Simulation summary

## Fe2CoAl4 [I4/mmm, No. 139], substitutional Sn impurity at the Al site, site fraction 1/16
r2SCAN results
energy of substitution: 1.08 eV

## SrZn2 [P63/mmc, No. 194], substitutional Cd impurity at the Zn site (6-fold site), site fraction 1/24
PBEsol results
energy of substitution: -0.09 eV

## Hf3Si2 [P4/mbm], Be substituting for Si, 1 in 12
r2SCAN results
energy of substitution: 1.68 eV

## Y6ScInN8 [P2/m], O substituting for N (site 3 of 4), 1 in 16
HSE06 results
energy of substitution: -2.91 eV

## α-cristobalite SiO2 [P41212, No. 92], substitutional Ir impurity at the Si site, site fraction 1/8
AM05 results
remark: doubtful: it includes the strain energy of another functional's geometry
energy of substitution: 9.26 eV

## Fr2CdSe2 [Ibam, No. 72], substitutional Ga impurity at the Cd site, site fraction 1/6
r2SCAN results
energy of substitution: 1.12 eV

## TiTaW [P3m1, No. 156], substitutional Mo impurity at the Ta site, site fraction 1/9
PBEsol results
energy of substitution: -0.26 eV

## NiHgF6 [R-3, No. 148], substitutional Ga impurity at the Hg site, site fraction 1/4
HSE06 results
remark: doubtful: it includes the strain energy of another functional's geometry
energy of substitution: -4.52 eV

## CV2 [P-3m1, No. 164], substitutional O impurity at the C site, site fraction 1/9
LDA results
remark: doubtful: it includes the strain energy of another functional's geometry
energy of substitution: -3.41 eV

## G-phase MnAl12, substitutional Cd impurity at the Al site, site fraction 1/24
r2SCAN+SOC results
energy of substitution: 0.77 eV

## Ti2C [I41/amd], Ta substituting for Ti, 1 in 16
HSE06 results
energy of substitution: 0.14 eV

## ZrGaSe [P4/nmm, No. 129], substitutional I impurity at the Se site, site fraction 1/8
r2SCAN results
energy of substitution: 1.49 eV

## monoclinic Ga2O3, substitutional Rh impurity at the Ga site (6-fold site), site fraction 1/12
r2SCAN results
energy of substitution: 3.06 eV

## Mg3Cd4S6Se [Cm, No. 8], substitutional In impurity at the Cd site (site 1 of 4), site fraction 1/8
mBEEF results
remark: doubtful: it includes the strain energy of another functional's geometry
energy of substitution: 1.27 eV

## Co2AlSi2 [P-3m1], Zn substituting for Al, 1 in 9
r2SCAN results
energy of substitution: 0.99 eV

## Rb2H2SeO2Cl4 [Cmc21, No. 36], substitutional N impurity at the O site (3-fold site), site fraction 1/8
HSE06 results
remark: doubtful: it includes the strain energy of another functional's geometry
energy of substitution: 5.14 eV

## ordered Ge2.5Si1.5C3 [Cm, No. 8], substitutional P impurity at the Ge site (site 5 of 5), site fraction 1/20
LDA results
remark: doubtful: it includes the strain energy of another functional's geometry
energy of substitution: 0.23 eV

## L12 AuCu3 [Pm-3m], Zn substituting for Cu, 1 in 24
LDA results
remark: doubtful: it includes the strain energy of another functional's geometry
energy of substitution: -0.50 eV

## ScCu5 [P6/mmm], Zn substituting for Cu (6-fold site), 1 in 30
r2SCAN results
energy of substitution: -0.19 eV

## Cs2ZrBr5I [I4mm], K substituting for Cs, 1 in 8
r2SCAN+D3(BJ)-ATM results
energy of substitution: 0.51 eV

## YBiO3 [C2/c, No. 15], substitutional As impurity at the Bi site, site fraction 1/8
SOGGA results
remark: doubtful: it includes the strain energy of another functional's geometry
energy of substitution: -0.06 eV

## Hf3Ti2C5 [C2/m], Ag substituting for Ti, 1 in 6
r2SCAN results
energy of substitution: 7.14 eV

## Ta14AuS2 [R-3, No. 148], substitutional N impurity at the S site, site fraction 1/4
r2SCAN results
remark: doubtful
energy of substitution: 0.70 eV

## Y2PdGa [P4/mmm, No. 123], substitutional Al impurity at the Ga site, site fraction 1/8
HSE06 results
energy of substitution: 0.40 eV